At the r²SCAN level, trigonal CaHfTeO6 (space group P-31c) (remark: without LO-TO splitting) shows a top zone-centre optical mode of 691 1/cm.